DFT results

CaSn2Sb in P4/mmm (biaxially strained by -3% in the (001) plane) was studied in HSE, where its density of states within about 0.2 eV of the Fermi level equals 0.453 states/eV per atom and its mean in-plane stress, positive in tension equals -2.615 GPa.
Within r²SCAN, Ag4Cu2Ga in I4/mmm is found to have a calculated band gap of 0.00 eV.
Within PBEsol+D3(BJ), GaAl4N5 in I-4 (remark: doubtful: it includes the strain energy of another functional's geometry) is found to have a formation energy of -1.38 eV/atom.
Within r²SCAN-L, NbAl in Cmcm is found to have a volume of 16.8 Å³/atom.